First-principles data

- Bi₃Sb₃WO₁₂ [R3]: DFT (PBEsol) hole mass (harmonic mean over directions) 1.109 m_e, shear modulus (Hill average) 24.08 GPa, Young's modulus (Hill average) 63.09 GPa, highest zone-centre vibration of the computed cell 811.9 cm⁻¹, energy of mixing from Bi6WO12 and Sb6WO12 in the R-3 structure 7.230 meV/atom, Poisson's ratio (Hill average) 0.310
- Y₂H₂SeS₃ [Pm], under uniaxial strain of -0.75% in the [010] direction: r2SCAN+D3(BJ) (remark: without LO-TO splitting) top optical phonon 2643 cm-1
- Li₂H₆PtO₆ [P-3], -1.5% (0001) biaxial strain: QSGW theoretical smallest direct gap 6.581 eV
- lead cadmium sulfide Pb₄CdS₅ [R-3m]: DFT-LDA (remark: doubtful: the gap is so narrow that the bands may be inverted) hole mass (harmonic mean over directions) 0.177 m_e
- Rb₃AsO₄ [P6₃]: DFT (PBEsol) bulk modulus 10 GPa
- InGaPSb [Pmm2], +1% (100) biaxial strain: MS0 energy relative to the unstrained cell 2.213 meV/atom, mean in-plane stress, positive in tension 1.272 GPa
- Mg₂CdSc₆In₃ intermetallic [C2/m], +2.4% (100) biaxial strain: PET-MAD-S 1.6 (machine-learned potential) (remark: without LO-TO splitting) top optical phonon 282 cm-1
- TiSe2 [Pbcn], -2.4% biaxial strain in the (001) plane: GFN1-xTB (tight binding) (remark: doubtful: it relaxed to a cell whose proportions differ from the given one's by over 8%; without LO-TO splitting) top optical phonon 272 cm-1
- AlBN2 [Pmn21]: HSE06 hybrid DFT theoretical smallest direct gap 6.018 eV
- TiNbAu intermetallic [P4/nmm], at 16 GPa: DFT (PBEsol) volume 15 Å³/atom
- NiB4 [R-3m], +2% biaxial strain in the (0001) plane: r2SCAN meta-GGA strain normal to the (0001) plane -1.129 %
- CsKTe [F-43m]: HSE06 hybrid DFT volume 54 Å³/atom
- L21 YPd₂Sn, at 10 GPa: HSEsol density of states within about 0.2 eV of the Fermi level 0.390 states/eV per atom, mean Fermi velocity 6.176 10⁵ m/s
- Sc₄GeSe₂Te [P2/m]: HSE06 hybrid DFT volume 22 Å³/atom
- InGaAsSb [P-4m2]: DFT (PBEsol) energy of formation -0.1 eV/atom
- YAgCuIn [F-43m]: DFT-LDA volume 18 Å³/atom
- vanadium tantalum phosphide VTaP₂ [Imm2]: r2SCAN+D3(BJ)-ATM density of states within about 0.2 eV of the Fermi level 0.212 states/eV per atom, mean Fermi velocity 2.688 10⁵ m/s
- BSe [Fmm2]: PBEsol+D3(BJ) (remark: without LO-TO splitting) top optical phonon 1021 cm-1
- yttrium cobalt iridium germanide YCoIrGe₂ [I-4m2]: PET-OMat-S (machine-learned potential) energy of formation -0.7 eV/atom
- Ca₆GeO₈ [Fm-3m]: SevenNet-0+D3(BJ) (machine-learned potential) energy of formation -2.9 eV/atom
- Cd₄S₃Se [I4/mmm]: r2SCAN meta-GGA lattice constant a 5.517 Å, lattice constant c 11.02 Å, density 6.189 g/cm³, mean distance to the nearest neighbour 2.727 Å
- Sr2In3Sn [Cm]: DFT (PBEsol) volume 29 Å³/atom
- Mo₂SiP [P4mm]: r2SCAN-L energy of formation -0.3 eV/atom
- α-CuInSe₂: optB88-vdW (remark: doubtful: it includes the strain energy of another functional's geometry) energy of formation -0.4 eV/atom; vs experimental value: formation enthalpy -200 kJ/mol
- Pb₂Zn₃S₃Se₂ [R3m], keeping the Hg₂Zn₃S₃Se₂ lattice: HISS+SOC theoretical smallest direct gap 1.574 eV
- Sn₅SSe₄ [C2/m]: PET-MAD-S 1.6 (machine-learned potential) volume 27 Å³/atom
- Hf4AuSiC2 [P-6m2], on the lattice of Ta4AuSiC2: DFT (PBEsol) phonon-limited resistivity at 300 K 27 μΩ cm
- Pb₅SeTe₄ [R3m]: r2SCAN+rVV10 theoretical band gap 0.5 eV
- strontium aluminum carbide SrAl₂C₂ [P-3m1], -1% (0001) biaxial strain: DFT-LDA theoretical band gap 0.3 eV
- PtCl₂Br₂ [P2/m]: rVV10 energy of formation -0.6 eV/atom
- titanium tantalum aluminum carbide Ti₃TaAl₂C₂ [P3m1]: DFT (PBEsol) energy of formation -0.7 eV/atom
- RhIrNi₂Al₄ intermetallic [Pmm2]: MACE-MPA-0 (machine-learned potential) lowest optical phonon at the zone centre (negative if imaginary) 81.07 cm⁻¹